* SiH2Br/NbSi2(10-12) (Si-terminated): RPBE//rev-vdW-DF2 (remark: the same calculation in rev-vdW-DF2 missed its lab check; some starts fell apart, so it may be short-lived) formation energy relative to SiH4(g), HBr(g) and H2(g) -1.06 eV
* AlN(10-10), with one NH2 on each top Al and one H on each top N, Al atom (in CH5AlN; bonded to N and C, and to 2 N of the surface) of the adsorbed product of the step N-AlMe2* + NH3 → N-AlMe(NH2)* + CH4 (earlier: AlMe3 monomer binds at N-H and loses Me as CH4), coverage 1.08 per nm²: HSE06 ΔSCF on r²SCAN+rVV10 geometries (remark: its lab check passed, but had no case like this; the product may have lower forms) Al 2p3/2 binding energy shift relative to the substrate peak -0.10 eV